Calculations on the band of the Si-O stretch of O bonded to Hf and Si (mixed with the Hf-O stretch of O bonded to Hf and Si; one mode per cell) at the reacting site before the step O-HfCl3* + glycol → O-HfCl2(OCH2CH2OH)* + HCl (earlier: HfCl4 binds at O-H and loses Cl as HCl) on OH-terminated α-cristobalite SiO2(101) with 4.9 single Si-OH groups per nm² (1.6 nm² surface cell) with rev-vdW-DF2 (remark: such values missed their lab check in r2SCAN+rVV10) yield a harmonic vibrational frequency of 999 cm⁻¹.